harmonic transition-state theory on r2SCAN+rVV10//rev-vdW-DF2 gives Cp–SiH bond breaking, cyclo[CH(SiH)CHCHCHCH]* → (Cp)* + SiH*, on Si/Ti-terminated C54 TiSi2 (131) (lattice parameters a < b < c) (remark: the same calculation in rev-vdW-DF2 missed its lab check on barriers) a decadic logarithm of the forward rate coefficient in s⁻¹ at 200 °C of 10.3, a decadic logarithm of the forward rate coefficient in s⁻¹ at 300 °C of 10.6, a decadic logarithm of the forward rate coefficient in s⁻¹ at 400 °C of 10.8 and a log10 of the reverse rate constant in s⁻¹ at 300 °C, per site at unit coverages of 2.4.
r2SCAN molecular dynamics predicts that one impact of a neutral 25 eV Ar atom on bare Si(111), with adatoms and rest atoms (2×2) (θi = 0°, b = 1.28 Å from Si at −1.3 Å and 1.35 Å from Si at −1.8 Å relative to the top, T_slab = 0 K) (remark: not checked against measurements; one trajectory, not a mean) has a kinetic energy of the scattered Ar of 3.31 eV, a final-to-initial energy ratio of scattered Ar of 13.2 %, an exit angle of the scattered Ar from the surface normal of 20 ° and a scattering angle of reflected Ar relative to the incident direction of 160 °.